r²SCAN+rVV10 with HSE06 band edges run on monolayer ZrSe3 on 1T-TaSe2 (remark: this method failed a lab check: a barrier's change between two contacts, against spectra) finished: n-type Schottky barrier = 0.582 eV, p-type Schottky barrier = 0.642 eV
DFT-r2SCAN run on YPd3 on 6H-SiC(0001) finished: interfacial energy σ = 1.34 J/m^2
r²SCAN+rVV10 run on InTe (111) [Fm-3m]/CaZn2P2 (10-11) [P-3m1] interface finished: minimum interfacial distance = 2.66 Å, interface dipole Δ = 0.12 eV
r²SCAN+rVV10 run on P63/mmc AuSn(10-10) on I-42d ZnSnAs2(110) finished: minimum interfacial distance = 2.59 Å, interface dipole Δ = -0.31 eV
r²SCAN+rVV10 with HSE06 band edges run on Ibam V6Si5(010) on I4/mmm Ba4Sb2O(001) (remark: this method failed a lab check: a barrier's change between two metals on one substrate) finished: n-type Schottky barrier = 0.14 eV, p-type Schottky barrier = 0.81 eV
r²SCAN with HSE06 band edges run on Ir2Si/GaN (10-10) Schottky junction (remark: this method failed its lab check) finished: n-type Schottky barrier = 0.89 eV, p-type Schottky barrier = 2.26 eV
r²SCAN with HSE06 band edges run on ScSi on β-Ga2O3(100) (remark: this method failed its lab check) finished: n-type Schottky barrier = -0.02 eV, p-type Schottky barrier = 4.21 eV
r²SCAN with hybrid band edges run on film of Hf0.6Sc0.4O1.31N0.33 on 4H-SiC (remark: a learned potential made the glass) finished: ΔE_v (barrier for holes from 4H-SiC into Hf0.6Sc0.4O1.31N0.33) = 1.302 eV